DFT results

[r²SCAN] SnTaS₂ in P6₃/mmc: EFG V_zz (Sn) = 16.4 ×10²¹ V/m², η_Q(Sn) = 0.00, EFG V_zz (Ta) = -9.93 ×10²¹ V/m², η_Q(Ta) = 0.00, absolute value of the nuclear quadrupole coupling constant of tantalum = 761 MHz, highest NQR transition frequency for Ta = 163 MHz
[r²SCAN] Ru₃Zn in P-6m2: free-carrier plasma energy without interband screening = 5.85 eV, minimum unscreened plasma energy over polarizations = 3.43 eV, lowest plasmon excitation energy = 11.69 eV, plasmonic quality factor −ε_1/ε_2 at 633 nm = 0.25, absorptance averaged over the solar spectrum in the opaque limit = 30 %, fraction of daylight transmitted by a 10-nm-thick film = 8 %
[r²SCAN] La7Co2Sn3 in Cmmm: shortest La–Co distance = 2.48 Å, shortest La–Sn distance = 3.41 Å
[HSE] FrFeVF₆ in Imma: calculated VBM–CBM gap = 2.36 eV
[r2SCAN+rVV10] K₆WAs₄ in P6₃mc: mean atoms-in-molecules (AIM) basin volume for K = 23.6 Å³, mean atoms-in-molecules (AIM) basin volume for W = 19.7 Å³, mean atoms-in-molecules (AIM) basin volume for As = 47.1 Å³
[r²SCAN] Pd₂PtTe₂ in Ibam: imaginary dielectric function ε_2 (interband only) at 3 eV = 10, imaginary dielectric function ε_2 (interband only) at 5 eV = 6.3
[r²SCAN] Co4PdAl5 in P4/mmm: magnetic moment per atom = 0.00 μ_B/atom
[r²SCAN] Li₂AgVSe₄ in I-4: electron band mass = 1.20 mₑ